Computed values

Task: estimate the HSE06 ΔSCF on r2SCAN+rVV10 geometries result for a C atom (bonded to 3 H and N; C-N 1.45 Å; one of 6 alike) of intact adsorbed Sn(NMe2)4 on fluorine-passivated Si(100)-2×1 surface with a single F on every dimer atom (θ = 0.85 nm⁻²) (remark: not checked against measurements; at best metastable, as a reacted form is lower).
Answer: C 1s binding energy shift with respect to C bound to 3 H and one N in gas-phase TDMASn 0.93 eV

Task: estimate the transition-state theory on RPBE result for a single Ni adatom on two layers of pseudomorphic Ni on Ru(0001) (remark: not checked against measurements; it's partly embedded in the top layer; the added element's arrangement is assumed; the prefactor is assumed, and may be tenfold off; only a scale, as the barrier is under 3 kT).
Answer: exchange rate per path with a surface atom at 400 °C 1.3e+12 s⁻¹

Q: What does HSE06 give for an interstitial copper atom in alpha-Al₂O₃ in R3̄c, rhombohedral (overall spin moment 0 μB when the defect charge is +1, 1 μB when it is 0) (remark: one charge is never the lowest (negative U); the carrier changes its orbital on the way; from an extrapolated curve; such barriers missed their lab check, and real ones can be far lower)?
A: The electron capture barrier Eb (classical, CCD, initial charge state q = +1) is 0.30 eV and the Marcus activation energy for electron capture by the defect in charge state +1 is 0.30 eV.

Task: estimate the ωB97M-V//ωB97X-D3(BJ) result for the gas-phase dissociative ionization e⁻ + NbCl4(OtBu) → NbCl3(OtBu) + Cl⁺ + 2 e⁻ (remark: not checked against measurements).
Answer: 0 K thermochemical limit for the reaction 16.06 eV

Task: estimate the LAK on r2SCAN geometries result for a Zn atom (bonded to 5 O; to 4 O without the defect; 3.91 Å from the defect) at interstitial H (charge +1; as a hydroxyl; nearest metals Zn at 2.3 Å, Ga at 2.5 Å, Zn at 2.5 Å, In at 2.7 Å and Ga at 2.9 Å) in a-In–Ga–Zn–O with cation ratio In:Ga:Zn = 2:1:2 (remark: such values missed their lab check; a learned potential made the glass; the sign means little, as η is near 1).
Answer: nuclear quadrupole coupling constant C_Q of ⁶⁷Zn 14.2 MHz

Task: estimate the r2SCAN result for an O atom (bonded to 1 In and 3 Zn; 3.12 Å from the defect) at interstitial H (charge -1; as a hydroxyl; nearest metals Zn at 2.2 Å, Zn at 2.4 Å, In at 2.5 Å, Zn at 2.7 Å and In at 2.7 Å) in a-In–Ga–Zn–O with cation ratio In:Ga:Zn = 5:1:6 (remark: not checked against measurements; a learned potential made the glass; it may ionize in a larger cell; metals trap two of the electrons, and in HSE06 such forms are almost never as stable as charge +1; without the cell's charged background, about 0.2 eV higher per unit of positive charge; with the core hole its sign may differ).
Answer: O 1s binding energy shift in the initial-state approximation, relative to the O mean in the pristine film -0.07 eV and initial-state chemical shift of the O 1s XPS binding energy from the same atom's defect-free value -0.19 eV

Q: What does r2SCAN give for interstitial H near the interface of amorphous La2O3 on amorphous SiO2 (1.6 Å into the amorphous La2O3 from interface 2, bonded to 1 La + 1 O at charge +1, bonded to 3 La at charge -1) (remark: one site in one model; the same calculation in HSE06 missed its lab check)?
A: The (+1/-1) charge transition level above the VBM of amorphous La₂O₃ is 2.46 eV.

Q: What does r2SCAN ΔSCF on r2SCAN+rVV10 geometries give for a surface Hf atom (bonded to 4 O and 2 F, and to F of the adsorbate; 1.0 Å below the adsorbate-free surface's top heavy atom) beside reacted MoF6 (split into F5Mo (on Hf and O) and F (on Hf)) on fluorinated monoclinic HfO2(001), with 7.6 bridging F per nm² (coverage 0.95 per nm²) (remark: its lab check passed, but had no case like this; one of several forms of this termination; the surface is metastable, as it has a lower form; its calibration, in a metal, may not carry over; other products may be lower; less sure for a transition metal in a compound)?
A: The EB(Hf 4f7/2) (adsorbate-free surface E_vac = 0, calibrated to one experimental line) is 22.72 eV.

Task: estimate the r2SCAN ΔSCF result for an O atom (neighbours Ga at 2.02 Å (which has 4 O), In at 2.10 Å (5 O), Ga at 2.20 Å (5 O), In at 2.23 Å (5 O); 2.4 Å from the defect) at an O vacancy (charge 0; the missing O was bonded to 3 In and 1 Ga; nearest metals Ga at 1.8 Å, In at 2.0 Å, In at 2.0 Å, In at 2.8 Å and In at 3.6 Å) in amorphous indium gallium oxide with an atomic In:Ga ratio of 1:2 (remark: not checked against measurements; a learned potential made the glass).
Answer: O 1s XPS binding energy shift vs. the mean over O atoms in the defect-free film 0.22 eV

Q: What does HSE06 give for a vacancy neighboring a substitutional antimony atom in Ge (at the measured lattice, charge 0, spin 1/2, about Cs symmetry, nucleus: Ge with 3 Ge at 2.45 Å and 1 Sb at 2.66 Å, 6.06 Å from the atom with the most spin) (remark: the isotropic part lacks core polarization)?
A: The isotropic ⁷³Ge hyperfine constant is -13.8 MHz and the uniaxial part (A∥ − A_iso)/2 of the Ge-73 hyperfine tensor is -1.65 MHz.

Task: estimate the r2SCAN result for an O atom (bonded to 2 In, 1 Ga and 1 Zn; to 1 In, 1 Ga and 1 Zn without the defect; 3.90 Å from the defect) at an O vacancy holding one H (charge -1; as H on metal; the missing O was bonded to 2 Ga; nearest metals Ga at 1.9 Å, Ga at 2.3 Å, Zn at 2.6 Å, Ga at 2.9 Å and Zn at 3.0 Å) in a-In–Ga–Zn–O with cation ratio In:Ga:Zn = 1:4:1 (remark: not checked against measurements; a learned potential made the glass; metals trap two of the electrons, and in HSE06 such forms are almost never as stable as charge +1; without the cell's charged background, about 0.2 eV higher per unit of positive charge; with the core hole its sign may differ).
Answer: O 1s binding energy shift in the initial-state approximation, relative to the O mean in the pristine film -0.01 eV and initial-state chemical shift of the O 1s XPS binding energy from the same atom's defect-free value -0.04 eV

Q: What does HSE06 at r2SCAN's lattice give for S on C's site next to vanadium (V, which isn't a vacancy) on Si's site in 4H-SiC in P63mc (4H polytype, charge +1, C3v symmetry)?
A: The mean separation of the defect's sulfur atom from 3 neighbouring silicon atoms is 2.176 Å.

Task: estimate the result of a mean-field microkinetic model on r2SCAN+rVV10//rev-vdW-DF2 (worse than guessing on published processes) for thermal ALD of CuAl on Al/Cu-terminated η2-CuAl(001) (axes b < c < a) from Cu(P(CH3)3)Cp, then AlI3, then H2 (doses: 10 Pa for 2 s then 100 Pa for 10 s then 100 Pa for 10 s, with 5 s purges) (remark: this model missed its lab check; the precursor already loosens a ligand as it lands; the model has no sink for the precursor's carbon, so any that stays limits growth; self-limited growth, off the film's composition, with solid C favoured).
Answer: net Al GPC at 300 °C 0.00 atoms/nm², net Cu GPC at 300 °C 1.1 atoms/nm², net Al GPC at 400 °C 0.044 atoms/nm² and net Cu GPC at 400 °C 6.5 atoms/nm²

Q: What does r2SCAN give for an interstitial platinum atom in GaAs (gallium arsenide) (ground-state structure at each charge state q)?
A: The lowest principal elastic dipole moment at charge +1 and EF = Ev (positive sign: defect expands the lattice) is 7.4 eV, the middle eigenvalue of the elastic dipole tensor, charge state +1, EF at the valence band maximum (positive for lattice expansion) is 8.8 eV and the largest eigenvalue of the defect force-dipole tensor at charge +1, with the Fermi level at the valence band edge (positive when the defect expands the lattice) is 12.2 eV.

Task: estimate the r2SCAN+rVV10 result for MoCl₅ adsorption on chlorinated rutile-phase TiO₂(110) (2.6 Cl_t and 2.6 Cl_br per nm²) (intact molecule, surface coverage 0.87 nm^-2) (remark: not checked against measurements; depends on the slab's thickness).
Answer: adsorption energy (negative if bound) -1.09 eV

Task: estimate the r2SCAN on r2SCAN+rVV10 geometries result for a surface Ti atom (bonded to 5 N, and to Si of the adsorbate; 0.1 Å below the adsorbate-free surface's top heavy atom) beside reacted SiBr4 (split into Br3Si (on Ti) and Br (on Ti)) on TiN(100) (clean surface) (θ = 0.86 nm⁻²) (remark: other products may be lower).
Answer: ground-state Bader charge of Ti 1.80 e and final-state Bader charge of Ti, including the core-hole charge 1.42 e

Q: What does PBEsol on HSE06 geometries give for silicon on the aluminum site neighboring scandium on the aluminum site in AlN (aluminum nitride) (charge 0, spin 1/2, about C1 symmetry, nucleus: Al with 4 N at 1.87 to 1.94 Å, 2.97 Å from the atom with the most spin) (remark: the isotropic part lacks core polarization)?
A: The ²⁷Al Fermi contact coupling A_iso is 10.8 MHz and the ²⁷Al dipolar hyperfine coupling b (A∥ = a_iso + 2b) is 5.49 MHz.

Task: estimate the r2SCAN+rVV10 result for wurtzite ZnO doped with 8.33% Cd on the cation sites ((0001) film, +2% biaxial strain, one Zn₄₄Cd₄O₄₈ SQS, single-domain) (remark: not checked against measurements).
Answer: C11 198 GPa, C12 123 GPa, C13 109 GPa, C33 169 GPa and C44 39 GPa

Q: What does transition-state theory with Eckart tunneling on PW6B95-D3(BJ)//ωB97X-D3(BJ) give for the homogeneous gas reaction in which WH₃Cl₃ and SiH₄ swap ligands to yield WH₄Cl₂ and SiH₃Cl (remark: not checked against measurements)?
A: The log10 of the bimolecular rate constant in cm³/(molecule·s) at 100 °C (high-pressure limit) is -22.2, the log10 of the bimolecular rate constant in cm³/(molecule·s) at 200 °C (high-pressure limit) is -20.3, the log10 of the bimolecular rate constant in cm³/(molecule·s) at 300 °C (high-pressure limit) is -19.0 and the log10 of the bimolecular rate constant in cm³/(molecule·s) at 400 °C (high-pressure limit) is -18.1.

Q: What does ωB97M-V/SMD//B3LYP-D4 give for F⁻ cleavage of the Si-O bond in Si(CH₂NH₂)(OH)₂-OSiH₃, a cluster model of a low-k film or silane monolayer, in aqueous solution (extra explicit waters: 3, etchant: 1 M, mechanism: associative) (remark: this method missed its lab check)?
A: The electronic energy ΔE of the prereaction complex referenced to the free reactants is -75.3 kJ mol⁻¹, the relative electronic energy of TS1 (Si–F bond forming, separated reactants = 0) is -41.9 kJ mol⁻¹, the electronic energy of the intermediate adduct with respect to the isolated reactants is -60.2 kJ mol⁻¹, the relative electronic energy of TS2 (Si-O scission, separated reactants as zero) is -20.6 kJ mol⁻¹ and the electronic energy of the post-reactive complex measured from the reactants at infinite separation is -59.3 kJ mol⁻¹.

Q: What does HSE06 ΔSCF on r2SCAN geometries give for an O atom (of a hydroxyl; neighbours Ga at 2.03 Å (which has 3 O), Ga at 2.05 Å (5 O), Ga at 2.18 Å (5 O); H at 0.987 Å; 0.99 Å from the defect) at interstitial H (charge -1; as a hydroxyl; nearest metals Ga at 2.5 Å, Ga at 2.5 Å, Ga at 2.6 Å, Ga at 2.6 Å and Ga at 3.0 Å) in amorphous indium gallium oxide with an atomic In:Ga ratio of 1:5 (remark: a learned potential made the glass; metals trap two of the electrons, and in HSE06 such forms are almost never as stable as charge +1; without the cell's charged background, about 0.2 eV higher per unit of positive charge)?
A: The O 1s XPS binding energy shift vs. the mean over O atoms in the defect-free film is 1.33 eV.

Task: estimate the HSE06 result for interstitial Cl near the a-Al₂O₃/a-InGaZnO₄ interface (amorphous InGaZnO₄ side of interface 1, depth 0.9 Å, bound to 1 Ga and 1 Zn in the +1 charge state, 1 Ga and 1 Zn in the -1 state) (remark: one site in one model; a metastable level; the glass itself may hold the carrier; includes a wider rearrangement of the stack; involves a charge at which the stack's own anions bond to each other; the defect moves or rebonds away from this site; this method missed its lab check; includes rebonding).
Answer: ΔQ between the relaxed geometries of charge states +1 and 0 14.4 amu^½ Å

Task: estimate the PBEsol on HSE06 geometries result for an N dangling bond (backed by three Ga) with S in place of the N (charge 0; 0.5 Å into the Al0.25Ga0.75N from the interface at the N face (000-1) of Al0.25Ga0.75N; nearest its centre are S at 0.0 Å, Ga at 2.3 Å and Ga at 2.3 Å) in a stack of Al₂O₃ film on the Al₀.₂₅Ga₀.₇₅N(0001) substrate (remark: atoms' shifts narrowly missed their lab check; one small model of the interface; the glass has partly ordered).
Answer: initial-state ΔBE(Ga 2p) due to the defect (avg. of 3 atoms, 2.3 Å from defect center) 0.22 eV, initial-state shift in the 1s binding energy of one oxygen atom caused by the defect centered 3.1 Å away -0.15 eV, initial-state ΔBE(O 1s) due to the defect (avg. of 2 atoms, 3.2 Å from defect center) -0.12 eV, initial-state shift in the 1s binding energy of one nitrogen atom caused by the defect centered 3.2 Å away -0.01 eV, initial-state ΔBE(N 1s) due to the defect (avg. of 5 atoms, 3.3 Å from defect center) 0.00 eV and initial-state ΔBE(Al 2p) due to the defect (avg. of 2 atoms, 3.5 Å from defect center) -0.01 eV

Task: estimate the r2SCAN result for diffusive transport of hafnium along the Ir(111)/TiN(111) coincidence interface (TiN terminated by Ti) (commensurate 16:13 interface supercell, rotated 13.9°, TiN strained 0.8%/0.8%) (remark: this method missed its lab check; an idealized interface).
Answer: substitutional Hf energy relative to the most stable Hf site there 0.00 eV

Task: estimate the LAK + Landauer transport result for Zn substituting for Al at the Σ3 (111)[1-10] symmetric tilt grain boundary in CsCl-type RuAl (3.24 solute atoms per nm²) (remark: the same calculation in r2SCAN missed its lab check on pure metals' clean boundaries; may not be converged).
Answer: ΔγGB (specific resistance change from the clean GB) -0.090 fΩ m², RA product 1.44 fΩ m², mean electron reflection probability 66.6 % and Landauer G/A 0.4625 ×10¹⁵ S/m²

Task: estimate the r2SCAN result for palladium diffusion via vacancies in RhAl intermetallic in Pm3̄m, cubic (substituting for Al, as a complex with a vacant Al site).
Answer: QTAIM (Bader) net atomic charge of Pd at the saddle point -1.93 e, magnetic moment of Pd at the transition state 0 μB, V_rel (saddle point) 4.4 Å3, closest Pd-Al contact in the saddle-point configuration 2.31 Å and closest Pd-Rh contact in the saddle-point configuration 2.64 Å

Task: estimate the ωB97X-D3(BJ) result for the gas-phase ligand exchange SiH₂(CH₃)[N(CH₃)₂] + AlH₃ ⟶ SiH₃N(CH₃)₂ + AlH₂(CH₃).
Answer: new Si–H bond length in the first product 1.49 Å, BO_Mayer(Si–H) of the new bond in product 1 0.95, first product's Hirshfeld charge on silicon 0.34 e, Al-C distance (new bond, second product) 1.95 Å, second-product Mayer bond order for the newly created Al–C bond 1.07 and Hirshfeld charge of the aluminum atom in the second product 0.52 e

Task: estimate the harmonic transition-state theory on rev-vdW-DF2 result for MoCl₄* → MoCl₃* + Cl* on Mo(110) already carrying 10.7 × 10¹⁴ NH/cm² (slab cell with a surface area of 1.12 nm²) (remark: this method missed its lab check on clean surfaces' barriers; an adsorbed state may be short-lived; may be too fast, as any rise to the separated fragments isn't counted).
Answer: lg(k_fwd/s⁻¹) at 200 °C 12.3, lg(k_fwd/s⁻¹) at 300 °C 12.3 and lg(k_fwd/s⁻¹) at 400 °C 12.4

Task: estimate the r2SCAN on HSE06 geometries result for a substitutional gallium atom in cubic diamond (C) (charge state +1, S = 1, approximately C_3v symmetry) (remark: probably depends on the cell's size).
Answer: total spin population on the C atoms 1.89 electrons and total spin population on the Ga atoms 0.11 electrons

Task: estimate the binary-encounter-Bethe (BEB) theory on G0W0 levels//ωB97X-D3(BJ) result for gaseous YH(OEt)2 (name: diethoxohydridoyttrium) (remark: not checked against measurements).
Answer: total cross section for ionization by electron impact at 70 eV 20.9 Å², total cross section for ionization by electron impact at 100 eV 20.4 Å², total cross section for ionization by electron impact at 200 eV 16.3 Å², total cross section for ionization by electron impact at 500 eV 9.65 Å² and total cross section for ionization by electron impact at 1000 eV 5.86 Å²

Q: What does ωB97M-V/SMD//B3LYP-D4 give for the aqueous cleavage of the Si-O bond of SiF3-OGe(OH)3 (a cluster model of SiGe's oxide) by water (helped by H3PO4) (3 further explicit waters, etchant at 1 mol/L, associative path) (remark: this method missed its lab check)?
A: The reactant-complex free energy at 25 °C, referenced to the free reactants is 20.4 kJ mol⁻¹.

Q: What does DD-r2SCAN give for fluorine on the oxygen site neighboring carbon on the oxygen site in α-quartz SiO₂ in P3₂21, trigonal (overall spin moment 0 μB when the defect charge is +1, 1 μB when it is 0)?
A: The mass-weighted atomic displacement between the relaxed +1 and 0 charge states is 2.27 amu^½ Å and the largest atomic displacement between the +1 and 0 charge states is 0.22 Å.